With PBEsol ΔSCF on r²SCAN+rVV10 geometries, we obtain for a surface Hf atom (bonded to 5 F and O, and to N of the adsorbate; 0.7 Å below the adsorbate-free surface's top heavy atom) beside intact adsorbed ZrCp(NMe2)3 on fluorinated (-111) facet of m-HfO$_{2}$ (θ_F = 18.3 nm⁻²) (θ = 0.76 nm⁻²) (remark: its lab check passed, but had no case like this; the surface is metastable, as it has a lower form; partly dissociated, with a bond stretched by over 18%; its calibration, in a metal, may not carry over; a bond of the surface opens; less sure, as electrons probably drifted into a level that the hole pulls down; less sure for a transition metal in a compound) a Hf 4f7/2 binding energy (referenced to the vacuum level of the adsorbate-free surface, calibrated to one measured line) of 24.77 eV.